According to PBEsol + SOC + Landauer transport, the C11b WSi2 (2 -1 2)/(3 -7 14) 39° asymmetric grain boundary (remark: the same calculation in r2SCAN missed its lab check on pure metals' clean boundaries; a lower structure may exist; sensitive to the cell, as the crystal has few channels) has a specific resistance of 12.4 fΩ m², a mean reflection coefficient for electrons arriving from the (2 -1 2) grain of 64.2 %, a mean reflection coefficient for electrons arriving from the (3 -7 14) grain of 67.1 % and an area-normalised Landauer conductance, G/A of 0.05273 ×10¹⁵ S/m².

According to DD-PBE0, N on O's site in amorphous In-Ga-Zn oxide (In:Ga:Zn = 3:1:1) (at an O site originally bonded to Ga at 1.83 Å, In at 2.07 Å, In at 2.20 Å, Fermi level at the conduction band minimum, against ½N2 and ½O2) (remark: a learned potential made the glass; not checked against measurements, and a related check on crystals missed; one site in one model) has a defect formation energy E^f[X^q] for q = +1 of 5.47 eV and a defect formation energy E^f[X^q] for q = -1 of 4.00 eV.

At the PBE0-D3(BJ)//ωB97X-D3(BJ) level, dissociative electron attachment to gas-phase Zn(SiCl3)Cl forming SiCl3⁻ and ZnCl (remark: not checked against measurements) shows a thermochemical threshold at 0 K of 0.16 eV.

According to r2SCAN on HSE06 geometries, a Cu_Ti center in tetragonal O3SrTi in I4/mcm (Q = -1, S = 1, ~C1) (remark: some of the distortion may be the host's own) has an integrated spin density summed over all Cu sites of 1.02 electrons, an integrated spin density summed over all O sites of 0.91 electrons, an integrated spin density summed over all Sr sites of -0.02 electrons and an integrated spin density summed over all Ti sites of 0.09 electrons.

According to r2SCAN with a full core hole, an O atom (neighbours Ga at 1.80 Å (which has 4 O), Ga at 1.88 Å (5 O), Zn at 1.92 Å (5 O)) in InGaZnO4 in the amorphous state (sample 1, generated by quenching, no defect introduced, smeared by 1 eV, energy axis anchored to the peak position measured for ZnO) (remark: not checked against measurements; a learned potential made the glass) has a σ_peak (O K-edge absorption, 1st of 3 peaks) of 0.94 Mb, a maximum cross-section σ_max of O K-edge absorption peak 2 of 3 of 1.07 Mb and an O K-edge NEXAFS cross section at the 3rd of 3 maxima of 0.77 Mb.

According to ωB97M-V//r2SCAN+rVV10, AlMeCl2 adsorbed on bare monoclinic ZrO2(-111) (coverage 0.75 × 10¹⁴ cm⁻², molecular state) (remark: not checked against measurements; counts from the monomer, though the vapour can be largely dimers) has an adsorption energy, negative when adsorption is favourable of -3.43 eV.

According to r2SCAN + Landauer transport, the CsCl-type NiAl(110) / 6.9 N atoms per nm² / CsCl-type NiAl(110) junction (listed from the bottom up, close-packed rows parallel) (remark: this method missed its lab check on sharp joins of pure metals; an idealized interface; a lower structure may exist) has a specific resistance of 1.23 fΩ m², a ⟨R⟩, average electron reflection probability of 55.8 % and an area-normalised Landauer conductance, G/A of 0.4538 ×10¹⁵ S/m².

According to PBEsol on r2SCAN+rVV10 geometries, Zr substituting for Al at the 180° domain wall on (10-10) in wurtzite AlN (IDB* zigzag wall, q = +1, 93 Å² of wall per defect, wall kept planar as it moves) (remark: not checked against measurements; uncorrected for its images' field, which can attract the wall) has a domain-wall step barrier through the defect, easier direction of 2.599 eV, a barrier to the wall stepping through the defect in the less favourable direction of 2.599 eV, an overall energy barrier for the domain wall to pass the defect, easier direction of 2.933 eV and a largest overall uphill energy for the domain wall to get past the defect, harder of the two directions of 2.955 eV.

According to HSE06 on r2SCAN geometries, an In atom (neighbours O at 2.09, 2.11, 2.12, 2.22 and 2.29 Å; nearest metal Ga at 3.13 Å; 5.04 Å from the defect) at an O vacancy holding one H (charge 0; as H on metal; the missing O was bonded to 1 In and 2 Ga; nearest metals Ga at 1.9 Å, In at 1.9 Å, Ga at 2.1 Å, Ga at 3.1 Å and Ga at 3.6 Å) in amorphous In-Ga-Zn oxide (In:Ga:Zn = 2:3:1) (remark: not checked against measurements; a learned potential made the glass; this method's Ga and In couplings were 30 to 70% too small in two measured radicals; the isotropic part lacks core polarization; this form is never the stable one in HSE06) has an isotropic hyperfine parameter a for In-115 of 43.3 MHz, a smallest-magnitude principal value of the ¹¹⁵In hyperfine tensor of 41.8 MHz, an A_mid(¹¹⁵In) (hyperfine principal value of intermediate magnitude) of 42.2 MHz and a ¹¹⁵In hyperfine coupling tensor principal component (largest in magnitude) of 45.8 MHz.

At the HSE06 on r2SCAN geometries level, an O atom (bonded to 4 In; 3.35 Å from the defect) (the higher in coupling of 2 such) at an O vacancy holding one H (charge -1; as H on metal; the missing O was bonded to 3 In; nearest metals In at 1.9 Å, In at 2.0 Å, In at 2.4 Å, In at 2.7 Å and Zn at 4.0 Å) in amorphous oxide of In and Zn in the atomic ratio 5:1 (remark: such values missed their lab check; a learned potential made the glass; the structure isn't a minimum in HSE06; it may ionize in a larger cell; metals trap two of the electrons, and in HSE06 such forms are almost never as stable as charge +1) shows an oxygen-17 quadrupolar coupling C_Q of 2.87 MHz.

At the PBEsol ΔSCF on r2SCAN+rVV10 geometries level, a C atom (in C6H19AlN3; bonded to 3 H and N; C-N 1.44 Å; one of 4 alike) of reacted Al(NMe2)3 (turned into C6H19AlN3 (with H from the slab, on O)) on SiO2(101) (α-cristobalite, single SiOH: 4.9 nm⁻²) (adsorbed at an areal density of 0.61/nm²) (remark: its lab check passed, but had no case like this; other products may be lower) shows a C 1s core-electron binding energy (CEBE) from the adsorbate-free substrate's vacuum level on a scale anchored to one measured line of 291.14 eV.

At the ωB97M-V//ωB97X-D3(BJ) level, the gas-phase dissociation SiF3(O2CH)⁺ → SiF3 + O2CH⁺ (rearranged) (remark: not checked against measurements) shows an energy change on dissociation at 0 K of 1.68 eV.

According to LC-ωPBE-D3(BJ)/SMD//B3LYP-D4, HF-induced Si–H bond breaking in the SiGe model cluster Si(GeH3)2(SiH3)–H in water (with 3 extra explicit water molecules and 1 M etchant, via an associative route) (remark: this method missed its lab check) has a largest free energy barrier at 25 °C measured from the reactants or any preceding minimum of 92.2 kJ/mol and a log10(k_Eyring/s⁻¹) per bond at 25 °C with 1 mol/L etchant of -3.4.

According to PBEsol ΔSCF on r2SCAN+rVV10 geometries, a surface Hf atom (bonded to 6 O, and to O of the adsorbate; 1.8 Å below the adsorbate-free surface's top heavy atom) beside intact adsorbed BuOH on hydroxylated monoclinic HfO2(-111), with 2.3 terminal OH and 2.3 bridging OH per nm² (coverage 0.76 per nm²) (remark: its lab check passed, but had no case like this; less sure for a transition metal in a compound) has an EB(Hf 4f7/2) − EB(substrate Hf 4f7/2) of 0.14 eV.

At the B3LYP-D4/C-PCM level, the first intermediate in the aqueous cleavage of the Si-Si bond of SiF-Si across the dimer of a nine-atom cage cut from Si(100) and capped with H (a cluster model of silicon) by F⁻ (3 further explicit waters, etchant at 1 mol/L, associative path; at this point: adduct) shows a Si–Si distance to the leaving group of 2.386 Å.

At the DFT-HSE06 level, P42/nmc-phase Hf0.75Zr0.25O2 with 6.25% O-site vacancies left uncompensated (stress-free, Hf24Zr8O60 SQS supercell, one configuration) (remark: the same calculation in r2SCAN+rVV10 missed its lab check; the cell is held, and may deform if free; linear only in small fields; functionals disagree widely) shows an average low-frequency dielectric constant at constant strain of 49.6, a lowest principal low-frequency permittivity at constant strain, electronic plus ionic of 19.3, a second-largest principal static permittivity at constant strain of 48.6 and a maximum principal static dielectric constant, strain-clamped of 80.8.

According to LAK ΔSCF on r2SCAN geometries, an O atom (neighbours In at 2.03 Å (which has 6 O), In at 2.06 Å (5 O), In at 2.16 Å (6 O)) in amorphous In-Ga-Zn oxide (In:Ga:Zn = 2:1:1) (defect-free, quenched sample 4) (remark: not checked against measurements; a learned potential made the glass) has an O 1s core-level binding energy shift relative to the O average in the defect-free film of -0.40 eV.

According to ωB97X-D3(BJ), gaseous GaFBr2⁺ (doublet, cation of: dibromofluorogallium) has a charge on the Ga atom from Hirshfeld population analysis (HPA) of 0.76 e, a charge on the F atom from Hirshfeld population analysis (HPA) of -0.20 e, a Hirshfeld (stockholder) charge of each Br atom of 0.22 e, a Hirshfeld spin density on Ga of 0.01, a Hirshfeld spin density on F of 0.00 and an unpaired spin population on each bromine from Hirshfeld analysis of 0.50.

According to harmonic transition-state theory on optB88-vdW//rev-vdW-DF2, Ru(CO)* → Ru* + CO* on the Al-terminated (100) surface of RuAl (remark: the same calculation in rev-vdW-DF2 missed its lab check on barriers) has a log10 of the rate constant of the forward reaction in s⁻¹ at 200 °C of -8.1, a log10 of the rate constant of the forward reaction in s⁻¹ at 300 °C of -4.6, a log10 of the rate constant of the forward reaction in s⁻¹ at 400 °C of -2.2 and a common logarithm of the rate constant of the back reaction in s⁻¹ per site, at 300 °C and unit coverages of 6.9.

According to r2SCAN+rVV10, a 6-atom Rh cluster on Ir(111) (lowest flat-lying form) has a closest Rh···Rh contact within the cluster of 2.61 Å, a nearest-neighbour distance to surface Ir of 2.56 Å, a Q_Bader of the cluster of 0.21 e, a ms of the cluster (Hirshfeld, net) of 5.3 μ_B and an energy to detach the cluster from the support with its shape held frozen (positive if bound) of 17.55 eV.

According to ωB97M-V/SMD//B3LYP-D4, the aqueous cleavage of the Si-Si bond of Si(SiH3)(PH2)(OH)-SiH3 (a cluster model of silicon with phosphorus) by OH⁻ (3 further explicit waters, etchant at 1 mol/L, associative path) (remark: this method missed its lab check) has a relative electronic energy of the pre-reactive complex (separated reactants set to zero) of -81.2 kJ/mol, a ΔE‡_el (separated reactants → TS1, Si-O bond formation) of -37.8 kJ/mol, a first-intermediate (adduct) electronic energy relative to the free reactants of -73.3 kJ/mol, an electronic energy change from the separated reactants to the second transition state, in which the Si–Si bond is cleaved of -55.6 kJ/mol, an E_elec rel. to isolated reactants (2nd intermediate, bond broken, new group on centre) of -74.2 kJ/mol and a relative electronic energy of TS3 (H transfer, separated reactants set to zero) of -60.1 kJ/mol.

According to ωB97M-V//ωB97X-D3(BJ), the gas-phase dissociative ionization e⁻ + AlH2(tBu) → AlH2 + tBu⁺ + 2 e⁻ (remark: not checked against measurements) has a thermochemical threshold at 0 K of 9.59 eV.

According to DFT-HSE06, Al on Zn's site next to a vacancy of Zn in wurtzite ZnO in P63mc (charge +1, spin 1, about Cs symmetry, nucleus: Zn with 4 O at 1.94 to 2.00 Å, 2.0 Å from the atom with the most spin, mean of 2 alike, the lower in isotropic coupling's size of 2 such) (remark: the isotropic part lacks core polarization) has a smallest-magnitude principal value of the ⁶⁷Zn hyperfine tensor of -8.08 MHz, an intermediate-magnitude principal value of the ⁶⁷Zn hyperfine tensor of -8.81 MHz and a principal component of A(⁶⁷Zn) with the largest absolute value of -11.1 MHz.

According to DFT-r2SCAN, cleavage fracture on (110) planes in orthorhombic Si2Ti in Fddd (C54-type structure, setting with b < a < c, cleavage between layers 0.72 Å apart, Si termination on both faces) (remark: r2SCAN probably overstates the clean faces' magnetism) has an energy per unit area to pull the two half-crystals rigidly apart by 0.15 Å of 0.119 J/m2, an energy per unit area to pull the two half-crystals rigidly apart by 0.3 Å of 0.412 J/m2, an energy per unit area to pull the two half-crystals rigidly apart by 0.45 Å of 0.809 J/m2, an energy per unit area to pull the two half-crystals rigidly apart by 0.6 Å of 1.257 J/m2, an energy per unit area to pull the two half-crystals rigidly apart by 0.68 Å of 1.504 J/m2 and an energy per unit area to pull the two half-crystals rigidly apart by 0.8 Å of 1.873 J/m2.

According to r2SCAN+rVV10 with HSE06 band edges, a Re_B center in hexagonal BN has a zero-phonon transition energy for electron capture by the q = +1 defect of 3.24 eV, a reorganization energy for electron capture by the q = +1 defect of 0.48 eV, a ⟨ħω⟩ (e⁻ capture, initial q = +1) of 105 meV, a classical barrier for electron capture by multiphonon emission at a center of charge +1 of 3.92 eV and an emission FWHM at 300 K for electron capture in charge state +1 of 0.54 eV.

At the r2SCAN+rVV10 level, the reaction Ti(OCH3)3* + CH3OH(g) → Ti(OCH3)4* + H* (on O) at a top Ti atom (originally bonded to 5 O) on pristine (101) facet of anatase TiO2 (A = 1.55 nm² per surface cell) (remark: not checked against measurements; a state may be metastable) shows a reaction energy ΔE for taking up the ligand of -0.65 eV.

According to transition-state theory with Eckart tunneling on CCSD(T)//ωB97X-D3(BJ), TiCl4 + Si2H6 → TiHCl3 + SiH3SiH2Cl (gas-phase ligand exchange) (remark: not checked against measurements; its basis overbinds saddles with such heavy atoms, so the barrier is probably too low) has a decadic logarithm of the reaction rate constant in cm³ per molecule per second at 100 °C in the high-pressure limit of -30.6, a decadic logarithm of the reaction rate constant in cm³ per molecule per second at 200 °C in the high-pressure limit of -27.0, a decadic logarithm of the reaction rate constant in cm³ per molecule per second at 300 °C in the high-pressure limit of -24.6 and a decadic logarithm of the reaction rate constant in cm³ per molecule per second at 400 °C in the high-pressure limit of -22.9.

According to r2SCAN+rVV10, a free-standing (0001) film of 10 cation layers cut from layered hexagonal (P63/mmc) GaN (indices based on a 3.3 × 3.3 × 4.7 Å unit cell, bare surfaces) (remark: not checked against measurements) has an effective coordination number (ECN) in cation layer 1 from the surface, top and bottom averaged of 3.4, an effective coordination number (ECN) in cation layer 2 from the surface, top and bottom averaged of 3.5, an effective coordination number (ECN) in cation layer 3 from the surface, top and bottom averaged of 3.5, an effective coordination number (ECN) in cation layer 4 from the surface, top and bottom averaged of 3.5 and an effective coordination number (ECN) in cation layer 5 from the surface, top and bottom averaged of 3.5.

According to HSE06-D3(BJ)//r2SCAN+rVV10 with a ωB97M-V cluster correction, the etch step Cl2(g) → Cl (held as an anion, near the surface but with no covalent bond to it) + Cl (on the site's own Si and its neighbour Ge), with the surface's Si-Ge (the named bond) parted (the first reaction of Cl2 near the Si-Ge dimer bond of (*Ge)(*GeCl)(*Si)SiCl) on Si0.5Ge0.5(100) 2×1 with a single Cl bonded to each dimer atom (A = 1.22 nm² per surface cell) (remark: not checked against measurements; one random arrangement of the alloy) has an energy of adsorption before the reaction step (negative if bound) of -0.18 eV and an E(product) − E(separated reactants) of 0.21 eV.

At the r2SCAN+rVV10//rev-vdW-DF2 level, the reaction SiH2I2* → SiH2I* + I* on Si-terminated TiSi(210) (axes b < c < a) (remark: the same calculation in rev-vdW-DF2 missed its lab check; it probably has a faster way to split; no saddle, as the path falls straight to the products) shows an E_max(proposed path) − E(adsorbed reactant) of 0.13 eV and a highest energy on the proposed pathway, relative to the vapour-phase reactant of -1.90 eV.

According to harmonic transition-state theory on r2SCAN+rVV10//rev-vdW-DF2, dissociation of adsorbed SiBrI2 into SiI2* and Br* on Si-terminated t-MoSi2(112) (tetragonal) (remark: the same calculation in rev-vdW-DF2 missed its lab check on barriers; the surface itself rearranges) has a log10 of the rate constant of the forward reaction in s⁻¹ at 200 °C of 6.7, a log10 of the rate constant of the forward reaction in s⁻¹ at 300 °C of 7.7 and a log10 of the rate constant of the forward reaction in s⁻¹ at 400 °C of 8.4.

At the HSE06 on r2SCAN geometries level, slip by 1/2[1-10] on (111) in CdS in F-43m (in the glide set) (remark: not checked against measurements) shows a γ_usf with in-plane atomic positions held fixed and relaxation along the plane normal of 2150 mJ/m².